We ran HSE06+rVV10 on r2SCAN+rVV10 geometries on one tungsten atom on an unsupported 1T-HfS2 monolayer with two sulfur vacancies, one on each side, at the closest possible distance (remark: the same calculation in r2SCAN+rVV10 missed its lab check) and found that its −ΔE_ads at the most stable site, relative to the free atom is 5.30 eV, its energy at the top of the pass-through barrier, relative to the atom far from the sheet is -3.81 eV, its energy at the global minimum site vs. adatom on the pristine sheet is -0.99 eV and its energy at the through-sheet saddle point with respect to an adatom on the defect-free sheet is 0.50 eV.
When an O atom (bonded to 1 In and 2 Ga; to 2 Ga and 1 Zn without the defect; 3.88 Å from the defect) at an O vacancy holding one H (charge -1; as H on metal; the missing O was bonded to 1 In, 1 Ga and 1 Zn; nearest metals Zn at 1.8 Å, In at 2.3 Å, Ga at 2.8 Å, Zn at 3.2 Å and Ga at 3.5 Å) in amorphous InGaZnO_x (In/Ga/Zn molar ratio 1/3/2) is calculated with r2SCAN (remark: such values missed their lab check; a learned potential made the glass; metals trap two of the electrons, and in HSE06 such forms are almost never as stable as charge +1; includes a lasting rearrangement of the glass), the NQCC C_Q for ¹⁷O is 4.47 MHz and the asymmetry parameter of the nuclear quadrupole interaction is 0.85.
When an O atom (neighbours Ga at 1.87 Å (which has 3 O), Ga at 1.88 Å (4 O), In at 2.21 Å (6 O); 2.9 Å from the defect) at an O vacancy (charge +1; the missing O was bonded to 3 In and 1 Ga; nearest metals Ga at 1.8 Å, In at 2.3 Å, In at 2.6 Å, In at 2.7 Å and Ga at 3.6 Å) in In-Ga-O in the amorphous phase (In:Ga at. ratio 1:1) is calculated with HSE06 on r2SCAN geometries (remark: a learned potential made the glass; this form is never the stable one in HSE06), the local s spin magnetization inside the PAW sphere is 0.007 electrons and the p spin population ρ_p inside the atom's PAW sphere is 0.052 electrons.
We ran r2SCAN on an interstitial Al impurity in hydrogenated silicon carbonitride dielectric (amorphous SiCN:H, [H] = 39 at.%) (in charge state +1, mean value across supercells) (remark: the glass is a bond-switching model) and found that its QTAIM charge of Al at the transition state of migration is 1.59 e, its transition-state total magnetic moment for migration is 0 μB, its nearest-neighbor distance of Al at the transition state of migration is 1.73 Å and its E_strain(TS) of the amorphous host, migration is 3.07 eV.
When interstitial Si in RuSi in Pm-3m is calculated with r2SCAN (remark: this method missed its lab check on diffusion in compounds; a lower path may exist), the migration energy is 0.28 eV and the E_a of diffusion including the defect formation energy, stoichiometric compound at 300 °C is 6.56 eV.
When the initial uptake of tetraisopropoxohafnium after the inhibitor butanethiol (100 Pa; a layer with a one-molecule gap in each cell wherever it stays) on clean (111) surface of copper in comparison with amorphous SiO2 bearing 4.1 OH per square nanometer (precursor gas at 10 Pa) is calculated with transition-state theory on r2SCAN+rVV10 (no better than guessing on published processes) (remark: this method missed its lab check on sticking probabilities; first steps on ideal surfaces, not a film's selectivity; one patch of a glass that a learned potential made; the slab has a lower form; this approach missed its lab check on selectivity; uptake on Cu(111) may be too high), the log10 of the uptake rate ratio of Cu(111) to SiO2 at 150 °C is -21.5 and the log10 of the uptake rate ratio of Cu(111) to SiO2 at 250 °C is -18.9.
We ran r2SCAN+rVV10 on a freestanding Hf0.5Zr0.5O2 membrane with (101) faces and 7 cation layers, derived from the centrosymmetric Pbcn polymorph (bare slab with cations ordered in alternating Hf and Zr planes, Miller indices for a 4.9 × 5.7 × 5.2 Å cell) (remark: not checked against measurements) and found that its in-plane cation–anion polar displacement magnitude δ_∥ at the film center is 0.130 Å and its out-of-plane cation–anion polar displacement magnitude δ_⊥ at the film center is 0.000 Å.
When a Cl atom (bonded to Al; accepting an H bond from O) of intact adsorbed AlMe2Cl on TiN(111), with a full layer of O in the places of the next N, and H on one O in three (coverage 1.08 per nm²) is calculated with r2SCAN ΔSCF on r2SCAN+rVV10 geometries (remark: not checked against measurements; an idealized termination; the hole is probably overscreened in this small cell), the core-level Cl 2p3/2 binding-energy shift (relative to Cl bonded to Al in gaseous AlMe2Cl, after adding the adsorbate-free surface's work function) is -2.76 eV and the final-state (screening) part of the Cl 2p3/2 shift (relative to Cl bonded to Al in gaseous AlMe2Cl, after adding the adsorbate-free surface's work function) is -1.57 eV.
When a C atom (in C3H7Cl2Si; bonded to 2 H, C and Si) of reacted Si(nPr)Cl3 (split into C3H7Cl2Si (on O) and Cl (on Mo)) on Mo(110), with half a layer of O in threefold hollows (2×1) (coverage 0.89 per nm²) is calculated with RPBE ΔSCF on r2SCAN+rVV10 geometries (remark: its lab check passed, but had no case like this; other products may be lower), the C 1s core-electron binding energy (CEBE) from E_F on a scale anchored to one measured line is 284.56 eV.
We ran PBEsol on ScNi2Si2 in I4/mmm (remark: not checked against measurements) and found that its areal ballistic conductance for transport normal to the (001) plane is 0.994 ×10¹⁵ S/m², its areal ballistic conductance for transport normal to the (100) plane is 0.745 ×10¹⁵ S/m², its areal ballistic conductance for transport normal to the (110) plane is 0.704 ×10¹⁵ S/m², its areal ballistic conductance for transport normal to the (101) plane is 0.793 ×10¹⁵ S/m², its areal ballistic conductance for transport normal to the (111) plane is 0.734 ×10¹⁵ S/m² and its orientation-averaged ballistic conductance per unit area is 0.836 ×10¹⁵ S/m².
When a B atom (bonded to 4 H and B, and to 2 W of the surface) of intact adsorbed B2H6 on bare W(110) (coverage 0.88 per nm²) is calculated with r2SCAN on r2SCAN+rVV10 geometries (remark: partly dissociated, with a bond stretched by over 18%; at best metastable, as a reacted form is lower), the ground-state Bader charge of B is 0.86 e, the atoms-in-molecules (AIM) charge on B with the core vacancy present and its charge counted is -0.44 e and the Bader electron gain ΔN of the adsorbate in response to core ionization (overestimates the transferred charge) is 1.00.
When a Ga atom (bonded to 5 O; to 4 O without the defect; 3.80 Å from the defect) at an O vacancy (charge +2; the missing O was bonded to 2 In and 1 Zn; nearest metals In at 2.6 Å, In at 2.6 Å, Zn at 2.9 Å, Ga at 3.1 Å and In at 3.5 Å) in amorphous InGaZnO_x (In/Ga/Zn molar ratio 3/1/1) is calculated with LAK on r2SCAN geometries (remark: such values missed their lab check; a learned potential made the glass; includes a lasting rearrangement of the glass), the C_Q (e²qQ/h) of ⁷¹Ga is 16.3 MHz.
We ran PBE0-D3(BJ)//ωB97X-D3(BJ) on the gas-phase dissociative ionization e⁻ + Rh(MeCp)(CO)2 → Rh(CO)2 + MeCp⁺ + 2 e⁻ (remark: not checked against measurements; a ground state's spin is unsure) and found that its thermodynamic threshold energy at 0 K is 11.54 eV.
When one Mo atom on free-standing monolayer 1T-PtSe2 with one Se vacancy in the upper face is calculated with HSE06+rVV10 on r2SCAN+rVV10 geometries (remark: the same calculation in r2SCAN+rVV10 missed its lab check), the energy at the top of the pass-through barrier, relative to the atom far from the sheet is -1.44 eV and the energy at the through-sheet saddle point with respect to an adatom on the defect-free sheet is 0.13 eV.
We ran HSE06-D3(BJ)//r2SCAN+rVV10 on the etch step (*Ge)2(*SiCl)GeCl + Cl2(g) → (*Ge)2GeCl2 + *SiCl2 (Cl2 breaking the Ge-Si dimer bond) on chlorine-passivated Si0.5Ge0.5(100)-2×1 surface with a single Cl bonded to every dimer atom (germanium atom with starting bonds of 2.16 Å to chlorine, 2.44 and 2.45 Å to germanium and 2.47 Å to silicon, losing the 2.47 Å bond, 1.22 nm² simulation cell) (remark: not checked against measurements; one random arrangement of the alloy) and found that its pre-reaction adsorption energy (negative = favorable) is -0.20 eV, its energy of reaction (infinitely separated reactants to product) is -1.62 eV and its net energy change from non-interacting reactants to product at the preferred site among those tested is -1.72 eV.
We ran one-shot HSE06 on r2SCAN+rVV10 orbitals and geometries on an antipolar o-ZrO2 (001) film (Pbca, freestanding, 6 cation layers thick) (planes indexed using lattice constants 10.1, 5.3, 5.1 Å, after adsorption of 2 H2O on each face of the 53 Å² cell) (remark: not checked against measurements; sensitive to the arrangement of H) and found that its shift in bulk-based ionization potential from the bare-slab value (averaged over both surfaces) is -0.76 eV.
We ran r2SCAN+rVV10 on r-TiO2 (rutile phase) ((100) film clamped to the lattice of RhO2, space group Pnn2, the ideal rutile cell's axes) (remark: not checked against measurements; the cell is polar, so this may be a frozen ferroelectric's response; undoped rutile TiO2 comes out much too soft) and found that its polarization P from ionic displacements and formal charges is 28.2 μC/cm2.
We ran HSE06 ΔSCF on an O atom (bonded to 3 Al at 1.78 to 1.89 Å; 5.5 Å into the amorphous Al2O3 from the interface) in a stack of a-Al2O3 on a-SiO2 (remark: atoms' shifts narrowly missed their lab check; one small model of the interface) and found that its O 1s XPS peak shift towards higher binding energy from the average position inside the amorphous Al2O3 is 0.50 eV.
When the reaction AlI2* + NiCl2* → AlClI2* + NiCl* on the Al/Ni-terminated NiAl(110) surface is calculated with harmonic transition-state theory on optB88-vdW//rev-vdW-DF2 (remark: the same calculation in rev-vdW-DF2 missed its lab check on barriers; further bonds break past the saddle), the log10 k_fwd (s⁻¹ per site, unit coverages) at 200 °C is 9.8, the log10 k_fwd (s⁻¹ per site, unit coverages) at 300 °C is 10.3 and the log10 k_fwd (s⁻¹ per site, unit coverages) at 400 °C is 10.6.
When the first intermediate in the aqueous cleavage of the Si-O bond of Si(OH)3-OAl(OH)3⁻ (a cluster model of a silicate of Al) by OH⁻ (3 further explicit waters, etchant at 1 mol/L, associative path; at this point: adduct) is calculated with ωB97M-V/SMD//B3LYP-D4 (remark: continuum solvation is poor at so high a charge), the Si-O Wiberg bond order (bond to the leaving group) is 0.74, the IAO atomic charge at the Si centre is 1.85 e and the IAO partial charge of the leaving oxygen atom is -1.08 e.
When the reaction SiFClBr2(g) → SiClBr2(g) + F(g) is calculated with ωB97M-V//ωB97X-D3(BJ) (remark: not checked against measurements), the energy required to break the bond at T = 0 K is 6.50 eV.
When the Na(i) defect in cuprite (Cu2O) (ground-state configuration along the migration path) is calculated with r2SCAN (remark: not checked against measurements), the relaxation volume in charge state +1 with the Fermi level at the valence band maximum is 0.1 Å^3 and the relaxation volume of the defect with charge +1, electron chemical potential at the CBM is 3.0 Å^3.
When the Cr(Ti) defect in cubic SrTiO3 is calculated with DD-RSH-CAM, the r_min(Cr–O), charge state q = +2 is 1.63 Å, the off-center displacement of Cr (charge state +2) is 0.23 Å, the r_min(Cr–O), charge state q = 0 is 1.90 Å, the off-center displacement of Cr (charge state 0) is 0.00 Å, the r_min(Cr–O), charge state q = -1 is 1.98 Å and the off-center displacement of Cr (charge state -1) is 0.00 Å.
When the gas-phase ion-pair formation e⁻ + ZrCl2(NMe2)2 → ZrCl2(NMe2)⁺ + NMe2⁻ + e⁻ is calculated with PBE0-D3(BJ)//ωB97X-D3(BJ) (remark: not checked against measurements), the thermodynamic threshold energy at 0 K is 10.06 eV.